Computed values

At the r2SCAN+rVV10//rev-vdW-DF2 level, BCl2(ads) → BCl(ads) + Cl(ads) on the Ru(0001) surface (remark: the same calculation in rev-vdW-DF2 missed its lab check) shows an activation barrier from the adsorbed reactant of 0.03 eV.
According to RPBE//rev-vdW-DF2, CH3C(O)NCH(ads) → CH3C(O)NC(ads) + H(ads) on the Rh(111) surface (remark: the saddle has no imaginary mode on a rigid slab) has an activation barrier from the adsorbed reactant of 0.26 eV.
According to RPBE//rev-vdW-DF2, (CH3)2NNH2* dissociation to CH3N(CH3)NH* + H* on the TiN(100) surface exposing both N and Ti has an activation barrier from the adsorbed reactant of 0.75 eV and an energy of the transition state relative to the gas-phase reactant of 0.73 eV.
At the rev-vdW-DF2 level, the surface reaction SiH3CH2CHCH2* → SiH2CH2CHCH2* + H* on the Si-terminated PtSi(011) surface (axes b < a < c) (remark: this method missed its lab check; the saddle has no imaginary mode on a rigid slab; the barrier may be too low, as DFT didn't follow the whole path) shows an activation barrier from the adsorbed reactant of 0.34 eV and an energy of the transition state relative to the gas-phase reactant of -1.37 eV.
At the optB88-vdW//rev-vdW-DF2 level, SiH2Cl2(ads) → SiH2Cl(ads) + Cl(ads) on Si-terminated NbSi2(10-12) (remark: the same calculation in rev-vdW-DF2 missed its lab check) shows an activation barrier from the adsorbed reactant of 0.26 eV and an energy of the transition state relative to the gas-phase reactant of -0.53 eV.
At the optB88-vdW//rev-vdW-DF2 level, CH2CC(ads) → CHCC(ads) + H(ads) on Al-terminated Al3Ta(110) (remark: the same calculation in rev-vdW-DF2 missed its lab check) shows an activation barrier from the adsorbed reactant of 1.17 eV.
At the r2SCAN+rVV10//rev-vdW-DF2 level, SiH3I(ads) → SiH3(ads) + I(ads) on Si-terminated CoSi2(111) (remark: the same calculation in rev-vdW-DF2 missed its lab check) shows an activation barrier from the adsorbed reactant of 0.53 eV and an energy of the transition state relative to the gas-phase reactant of 0.13 eV.
According to r2SCAN+rVV10//rev-vdW-DF2, the dissociation of adsorbed CH3CH2CH into adsorbed CH3CH2C and H on Si/Ti-terminated C54 TiSi2(131) (a < b < c setting) (remark: the same calculation in rev-vdW-DF2 missed its lab check) has an activation barrier from the adsorbed reactant of 0.91 eV.
At the r2SCAN+rVV10//rev-vdW-DF2 level, HCO* dissociation to CO* + H* on the NiAl(110) surface exposing both Al and Ni (remark: the same calculation in rev-vdW-DF2 missed its lab check) shows an activation barrier from the adsorbed reactant of 0.94 eV.
At the rev-vdW-DF2 level, the reaction CHNH2* → NH2* + CH* on Si-terminated MnP-type RhSi(011) (axes b < a < c) (remark: this method missed its lab check) shows an activation barrier from the adsorbed reactant of 0.90 eV.
At the optB88-vdW//rev-vdW-DF2 level, the reaction CH2CO* → CH2* + CO* on Mo(111) (remark: the same calculation in rev-vdW-DF2 missed its lab check) shows an activation barrier from the adsorbed reactant of 0.67 eV and an energy of the transition state relative to the gas-phase reactant of -2.01 eV.
At the rev-vdW-DF2 level, the reaction Mo(NH2)F4* → Mo(NH2)F3* + F* on Mo/N-terminated β-Mo2N(001) (remark: this method missed its lab check) shows an activation barrier from the adsorbed reactant of 0.84 eV.
According to RPBE//rev-vdW-DF2, the reaction Ir(CH3C(O)CHC(CH2)O)* → Ir* + CH3C(O)CHC(CH2)O* on Si-terminated IrSi(011) (axes b < a < c) (remark: the surface itself rearranges; the barrier may be too low, as DFT didn't follow the whole path; DFT didn't follow the whole path) has an activation barrier from the adsorbed reactant of 0.85 eV.
At the RPBE//rev-vdW-DF2 level, CH3CH* dissociation to CH2CH* + H* over the Ru/Si-terminated CsCl-type RuSi(110) slab shows an activation barrier from the adsorbed reactant of 0.54 eV.
According to r2SCAN+rVV10//rev-vdW-DF2, the reaction TiCpCl3* → TiCl3* + (Cp)* on Al-terminated γ-TiAl(110) (remark: the same calculation in rev-vdW-DF2 missed its lab check; the energy of spin polarization is rev-vdW-DF2's; DFT didn't follow the whole path; the saddle is mainly another motion than the bond's breaking; the slab's lower magnetic state isn't used) has an activation barrier from the adsorbed reactant of 1.10 eV and an energy of the transition state relative to the gas-phase reactant of 0.19 eV.
According to RPBE//rev-vdW-DF2, Si2Cl6* → 2 SiCl3* on Si-terminated NiSi2(111) (remark: a lower path, on which other bonds change too, may exist; only an estimate, as no saddle converged; the reactant is unbound in this method, so this means little) has an activation barrier from the adsorbed reactant of 1.57 eV.
At the rev-vdW-DF2 level, N(CH3)2 transfer from adsorbed Al(N(CH3)2)Cl to the Al/Ir-terminated IrAl(110) surface leaving adsorbed AlCl (remark: this method missed its lab check) shows an activation barrier from the adsorbed reactant of 0.83 eV.
According to RPBE//rev-vdW-DF2, CH3CH2CH2(ads) → CH3CHCH2(ads) + H(ads) on the W(110) surface has an activation barrier from the adsorbed reactant of 0.31 eV.
According to r2SCAN+rVV10//rev-vdW-DF2, the reaction EtCpH* → (EtCp)* + H* on Ir(111) (EtCpH: 1-ethylcyclopentadiene) (remark: the same calculation in rev-vdW-DF2 missed its lab check) has an activation barrier from the adsorbed reactant of 0.60 eV and an energy of the transition state relative to the gas-phase reactant of -2.40 eV.
At the r2SCAN+rVV10//rev-vdW-DF2 level, Co(CH3NC(CH3)NCH2)* → Co* + CH3NC(CH3)NCH2* over the Al/Co-terminated CoAl (110) surface (remark: the same calculation in rev-vdW-DF2 missed its lab check; the energy of spin polarization is rev-vdW-DF2's; the program warned about an electronic state; may be too high, as its change with spin is borrowed; the slab's lower magnetic state isn't used) shows an activation barrier from the adsorbed reactant of 1.02 eV.
At the r2SCAN+rVV10//rev-vdW-DF2 level, the reaction Ni(tmeda)Cl2* → Ni(tmeda)Cl* + Cl* on Ni/Si-terminated NiSi(111) (tmeda: tetramethylethylenediamine) (remark: the same calculation in rev-vdW-DF2 missed its lab check; may be bound too weakly, as this method favours another spin; it probably has a faster way to split; further bonds break past the saddle) shows an activation barrier from the adsorbed reactant of 0.17 eV and an energy of the transition state relative to the gas-phase reactant of -2.01 eV.
According to r2SCAN+rVV10//rev-vdW-DF2, dissociation of adsorbed HCHO into HCO* and H* on Al-terminated θ-CuAl2(001) (remark: the same calculation in rev-vdW-DF2 missed its lab check) has an activation barrier from the adsorbed reactant of 1.66 eV and an energy of the transition state relative to the gas-phase reactant of -1.18 eV.
At the r2SCAN+rVV10//rev-vdW-DF2 level, CH3C(CH3)OH(ads) → CH3C(CH3)O(ads) + H(ads) on the Co(0001) surface (remark: the same calculation in rev-vdW-DF2 missed its lab check) shows an activation barrier from the adsorbed reactant of 0.80 eV.
According to rev-vdW-DF2, Ti–F bond cleavage in adsorbed TiF, leaving Ti* and F*, on Al3Ti(110) with Al termination (remark: this method missed its lab check) has an activation barrier from the adsorbed reactant of 1.05 eV.